Compound  Space group  Theory  Result
YHBrCl  #187  r2SCAN+rVV10  DOS effective mass md* of the conduction band 5.4 m₀; effective density of states in the conduction band at 300 K 3.1e+20 per cm³; gap to the next-higher conduction band 0.02 eV; valence-band hole effective mass 2.6 m₀; density of states effective mass of holes 4.8 m₀; effective density of states at the valence band edge at 300 K 2.6e+20 per cm³
BaMn6O12  #12  r2SCAN+U  DOS effective mass md* of the conduction band 6.1 m₀; effective density of states in the conduction band at 300 K 3.8e+20 per cm³; energy offset of the next same-spin conduction band 0.01 eV; valence-band hole effective mass 26 m₀; density of states effective mass of holes 16 m₀; effective density of states at the valence band edge at 300 K 1.5e+21 per cm³
Ba4(CN2)N2  #62  r2SCAN  DOS effective mass md* of the conduction band 0.93 m₀; effective density of states in the conduction band at 300 K 2.2e+19 per cm³; gap to the next-higher conduction band 0.06 eV; valence-band hole effective mass 6.5 m₀; density of states effective mass of holes 6.5 m₀; effective density of states at the valence band edge at 300 K 4.2e+20 per cm³
RbTlRhCl6  #149  r2SCAN+rVV10  DOS effective mass md* of the conduction band 9.1 m₀; effective density of states in the conduction band at 300 K 6.9e+20 per cm³; energy offset of the next same-spin conduction band 0.98 eV; density of states effective mass of holes 19 m₀; effective density of states at the valence band edge at 300 K 2.1e+21 per cm³; VB1–VB2 splitting in the spin channel of the VBM 0.90 eV
ordered Cs0.5K0.5SnBi  #156  r2SCAN+rVV10  DOS effective mass md* of the conduction band 0.34 m₀; effective density of states in the conduction band at 300 K 4.9e+18 per cm³; gap to the next-higher conduction band 0.33 eV; valence-band hole effective mass 0.19 m₀; density of states effective mass of holes 0.64 m₀; effective density of states at the valence band edge at 300 K 1.3e+19 per cm³
La2ZnSe4  #227  r2SCAN+rVV10  DOS effective mass md* of the conduction band 0.23 m₀; effective density of states in the conduction band at 300 K 2.8e+18 per cm³; gap to the next-higher conduction band 1.55 eV; valence-band hole effective mass 1.4 m₀; density of states effective mass of holes 3.3 m₀; effective density of states at the valence band edge at 300 K 1.5e+20 per cm³
RbErGeBr6  #149  r2SCAN+rVV10  DOS effective mass md* of the conduction band 1.9 m₀; effective density of states in the conduction band at 300 K 6.6e+19 per cm³; gap to the next-higher conduction band 0.31 eV; valence-band hole effective mass 8.8 m₀; density of states effective mass of holes 8.6 m₀; effective density of states at the valence band edge at 300 K 6.3e+20 per cm³
KFeHfS3  #11  r2SCAN  DOS effective mass md* of the conduction band 0.98 m₀; effective density of states in the conduction band at 300 K 2.4e+19 per cm³; energy offset of the next same-spin conduction band 0.37 eV; valence-band hole effective mass 10 m₀; density of states effective mass of holes 11 m₀; effective density of states at the valence band edge at 300 K 8.6e+20 per cm³
Rb4Mg3Cl10  #139  r2SCAN+rVV10  DOS effective mass md* of the conduction band 0.45 m₀; effective density of states in the conduction band at 300 K 7.5e+18 per cm³; gap to the next-higher conduction band 0.29 eV; valence-band hole effective mass 3.4 m₀; density of states effective mass of holes 5.2 m₀; effective density of states at the valence band edge at 300 K 2.9e+20 per cm³
CsGdTe2  #194  r2SCAN+rVV10  DOS effective mass md* of the conduction band 0.92 m₀; effective density of states in the conduction band at 300 K 2.2e+19 per cm³; energy offset of the next same-spin conduction band 0.00 eV; valence-band hole effective mass 0.76 m₀; density of states effective mass of holes 2.5 m₀; effective density of states at the valence band edge at 300 K 1e+20 per cm³
Tl3Co(NO2)6 (thallous cobaltinitrite)  #202  r2SCAN+U  DOS effective mass md* of the conduction band 6.1 m₀; effective density of states in the conduction band at 300 K 3.8e+20 per cm³; gap to the next-higher conduction band 0.00 eV; valence-band hole effective mass 0.99 m₀; density of states effective mass of holes 2.5 m₀; effective density of states at the valence band edge at 300 K 9.7e+19 per cm³
C28H32ClCuN8S4  I-4  r2SCAN+rVV10  DOS effective mass md* of the conduction band 7.2 m₀; effective density of states in the conduction band at 300 K 4.8e+20 per cm³; gap to the next-higher conduction band 0.03 eV; valence-band hole effective mass 29 m₀; density of states effective mass of holes 8.6 m₀; effective density of states at the valence band edge at 300 K 6.4e+20 per cm³
CsLa(NH2)4  Cc  r2SCAN  DOS effective mass md* of the conduction band 0.49 m₀; effective density of states in the conduction band at 300 K 8.5e+18 per cm³; gap to the next-higher conduction band 1.20 eV; valence-band hole effective mass 7.2 m₀; density of states effective mass of holes 8.3 m₀; effective density of states at the valence band edge at 300 K 6e+20 per cm³
Na3Sm2YS6  #12  r2SCAN  DOS effective mass md* of the conduction band 1.4 m₀; effective density of states in the conduction band at 300 K 4.1e+19 per cm³; gap to the next-higher conduction band 0.39 eV; valence-band hole effective mass 1.3 m₀; density of states effective mass of holes 3.0 m₀; effective density of states at the valence band edge at 300 K 1.3e+20 per cm³
Rb3Sc3NpS8  R-3m  r2SCAN+rVV10  DOS effective mass md* of the conduction band 6.3 m₀; effective density of states in the conduction band at 300 K 4e+20 per cm³; energy offset of the next same-spin conduction band 0.05 eV; valence-band hole effective mass 8.5 m₀; density of states effective mass of holes 5.0 m₀; effective density of states at the valence band edge at 300 K 2.8e+20 per cm³
C5H6BrNO4S  P21/c  r2SCAN+rVV10  DOS effective mass md* of the conduction band 9.1 m₀; effective density of states in the conduction band at 300 K 6.9e+20 per cm³; gap to the next-higher conduction band 0.00 eV; valence-band hole effective mass 12 m₀; density of states effective mass of holes 9.8 m₀; effective density of states at the valence band edge at 300 K 7.7e+20 per cm³